DFT results

| crystal | space group | functional | remark | result |
|---|---|---|---|---|
| trirutile Cr2WO6 | - | Boltzmann equation in r2SCAN+U | without scattering by spins | ratio of the best direction's lattice thermal conductivity to the worst's at 300 K by the Boltzmann equation in r2SCAN+U 1.09; lattice thermal conductivity in its worst direction at 300 K by the Boltzmann equation in r2SCAN+U 25.87 W/(m K); mean lattice thermal conductivity at 300 K by the Boltzmann equation in r2SCAN+U 26.63 W/(m K) |
| monoclinic NiMnSb2O6 | C2/c | Boltzmann equation in r2SCAN+U | without scattering by spins | ratio of the best direction's lattice thermal conductivity to the worst's at 300 K by the Boltzmann equation in r2SCAN+U 1.46; lattice thermal conductivity in its worst direction at 300 K by the Boltzmann equation in r2SCAN+U 4.11 W/(m K); mean lattice thermal conductivity in r2SCAN+U at 300 K 4.79 W/(m K) |
| ilmenite-type manganese metastannate | R-3 | Boltzmann equation in r2SCAN+U | without scattering by spins | ratio of the best direction's lattice thermal conductivity to the worst's at 300 K by the Boltzmann equation in r2SCAN+U 1.34; lattice thermal conductivity in r2SCAN+U at 300 K in the worst direction 6.98 W/(m K); mean lattice thermal conductivity at 300 K by the Boltzmann equation in r2SCAN+U 8.56 W/(m K) |
| trirutile Cr2TeO6 | - | Boltzmann equation in r2SCAN+U | without scattering by spins | ratio of the best direction's lattice thermal conductivity to the worst's at 300 K by the Boltzmann equation in r2SCAN+U 1.33; lattice thermal conductivity in its worst direction at 300 K by the Boltzmann equation in r2SCAN+U 38.51 W/(m K); mean lattice thermal conductivity in r2SCAN+U at 300 K 42.74 W/(m K) |
| CuCr2O4 | I41/amd | Boltzmann equation in r2SCAN+U | without scattering by spins | ratio of the best direction's lattice thermal conductivity to the worst's at 300 K by the Boltzmann equation in r2SCAN+U 1.13; lattice thermal conductivity in its worst direction at 300 K by the Boltzmann equation in r2SCAN+U 6.04 W/(m K); mean lattice thermal conductivity in r2SCAN+U at 300 K 6.56 W/(m K) |
| Cu2CoSiO5 | C2/m | Boltzmann equation in r2SCAN+U | without scattering by spins | ratio of the best direction's lattice thermal conductivity to the worst's at 300 K by the Boltzmann equation in r2SCAN+U 2.33; lattice thermal conductivity in its worst direction at 300 K by the Boltzmann equation in r2SCAN+U 2.36 W/(m K); mean lattice thermal conductivity in r2SCAN+U at 300 K 3.69 W/(m K) |
| monoclinic NpTi2O6 | C2/m | Boltzmann equation in r2SCAN+U | without scattering by spins | ratio of the best direction's lattice thermal conductivity to the worst's at 300 K by the Boltzmann equation in r2SCAN+U 1.51; lattice thermal conductivity in its worst direction at 300 K by the Boltzmann equation in r2SCAN+U 6.28 W/(m K); mean lattice thermal conductivity in r2SCAN+U at 300 K 7.50 W/(m K) |
| NiVO4 | C2/m | Boltzmann equation in r2SCAN+U | without scattering by electrons or spins | ratio of the best direction's lattice thermal conductivity to the worst's at 300 K by the Boltzmann equation in r2SCAN+U 2.18; lattice thermal conductivity in its worst direction at 300 K by the Boltzmann equation in r2SCAN+U 6.03 W/(m K); mean lattice thermal conductivity in r2SCAN+U at 300 K 10.33 W/(m K) |